DFT results

BaSrGa4 in P6/mmm was studied in WC, where its electronic density of states near the Fermi level (within about 0.2 eV) equals 0.517 states/eV per atom. RhTi2 in I4/mmm, No. 139 (biaxially strained by -2.4% in the (001) plane) was studied in LAK, where its average vF equals 4.549 10⁵ m/s, its E(ε) − E(0) equals 16.98 meV per atom and its ⟨σ∥⟩ (tension positive) equals -7.157 GPa. Within PBEsol, F6LiRbTe in P312, No. 149 (remark: without LO-TO splitting) is found to have a highest Γ-point phonon frequency of 504 cm-1. Mg3S2SeTe3Zn3 in Cm, No. 8 (uniaxial [010] strain of -1%) was studied in PBEsol (remark: without LO-TO splitting), where its highest Γ-point phonon frequency equals 330 cm-1. Au3Co in R-3m, No. 166 was studied in EAM (force field) (remark: without LO-TO splitting), where its highest Γ-point phonon frequency equals 214 cm-1. Hf2N4VZr in P4mm, No. 99 was studied in HISS (remark: not the ground state), where its calculated band gap equals 0.00 eV. Ag3Cu in I4/mmm, No. 139 was studied in optB88-vdW, where its formation enthalpy equals 0.07 eV/atom. CuNiTe in F-43m, No. 216 (under an applied pressure of 10 GPa) was studied in SevenNet-l3i5 (machine-learned potential) (remark: without LO-TO splitting), where its highest Γ-point phonon frequency equals 199 cm-1. Within HSE12s, AlCuGaZr in Pmmm, No. 47 is found to have an electronic density of states near the Fermi level (within about 0.2 eV) of 0.267 states/eV per atom and an average vF of 7.434 10⁵ m/s. AgGaHg2S4 in I-42m, No. 121 was studied in LDA, where its mean atomic volume equals 22.6 Å3/atom. Within HSE06, MgS4W in P2/c, No. 13 is found to have a formation enthalpy of -0.65 eV/atom. AlB3Ga2N2Sb4 in Cm, No. 8 was studied in r2SCAN, where its compression modulus equals 83 GPa. Within EAM (force field), PtAg3 in C2/m (remark: without LO-TO splitting) is found to have a highest Γ-point phonon frequency of 195 cm-1. Ga3AlN2P2 in Cmm2 was studied in PBEsol, where its lowest ω_opt(Γ) (< 0 if imaginary) equals 121.0 cm-1. Al5As4Sb in I-4 (+1.6% uniaxial strain along [001]) was studied in r2SCAN, where its lowest ω_opt(Γ) (< 0 if imaginary) equals 106.3 cm-1, its isotropic average of the lattice thermal conductivity tensor at 300 K equals 48.80 W/mK, its κL (⊥ c, 300 K) equals 48.59 W/mK, its c-axis lattice thermal conductivity at 300 K equals 49.20 W/mK and its Tr(κL)/3 at 300 K with zero isotopic mass variance equals 49.50 W/mK. Ba2Al3Sn in Pmm2 was studied in N12, where its calculated band gap equals 0.00 eV. Within SCAN+rVV10, Ag4OSe in P4mm is found to have a mean atomic volume of 20.4 Å3/atom. Al3Rh2Ta in P4/mmm, No. 123 was studied in PBEsol (remark: without LO-TO splitting), where its highest Γ-point phonon frequency equals 396 cm-1. Within BEEF-vdW, CdMgP4Sn2 in I-4, No. 82 is found to have a calculated direct band gap of 0.816 eV. Cu3Te2 in R32, No. 155 was studied in PBEsol, where its lowest ω_opt(Γ) (< 0 if imaginary) equals 58.32 cm-1. Cl6LiRu in P-1, No. 2 was studied in PET-OMat-S (machine-learned potential), where its compression modulus equals 13 GPa. Within PBEsol, AgCuIn in I4mm, No. 107 is found to have a mean atomic volume of 16.5 Å3/atom. 4H-SiC in P63mc was studied in LDA (VWN), where its calculated direct band gap equals 3.303 eV. As measured, SiC (3C, F-43m) has a smallest direct gap of 6.0 eV (298 K). B2CoMo2 in Immm, No. 71 (biaxially strained by -0.5% in the (001) plane) was studied in rev-vdW-DF2, where its electronic density of states near the Fermi level (within about 0.2 eV) equals 0.538 states/eV per atom. Al4C2MnV3Y2 in Fmmm, No. 69 was studied in r2SCAN+rVV10 (remark: not the ground state), where its calculated band gap equals 0.00 eV. Within PBEsol, Br3Cs4I in Cmmm, No. 65 (with the lattice vectors of Fr4Br3I) (remark: without LO-TO splitting) is found to have a highest Γ-point phonon frequency of 72 cm-1. WZrC2 in P-6 was studied in PET-OMat-S (machine-learned potential) (remark: without LO-TO splitting), where its highest Γ-point phonon frequency equals 812 cm-1. Zr2MgAl in Cmmm was studied in PBEsol, where its mean atomic volume equals 19.9 Å3/atom. GeIn2PbTe2 in Cm, No. 8 (biaxially strained by +3% in the (001) plane) was studied in r2SCAN+rVV10 (remark: doubtful: differences from other cells or methods may come from unequal k-meshes, smearings or other settings), where its lowest ω_opt(Γ) (< 0 if imaginary) equals 28.47 cm-1. Within PBEsol, RbClF in I4/mmm is found to have a low-frequency dielectric constant of 8.5. MoPd4 in R-3m, No. 166 (biaxially strained by +1.5% in the (0001) plane) was studied in HSE06, where its electronic density of states near the Fermi level (within about 0.2 eV) equals 0.825 states/eV per atom, its E(ε) − E(0) equals 8.063 meV per atom and its ⟨σ∥⟩ (tension positive) equals 5.435 GPa. Within optPBE-vdW, Co4NiRu3 in C222, No. 21 is found to have an electronic density of states near the Fermi level (within about 0.2 eV) of 1.474 states/eV per atom, a spin polarisation near the Fermi level of -12.96 % and a largest local magnetic moment (spin contribution) of 1.214 μ_B.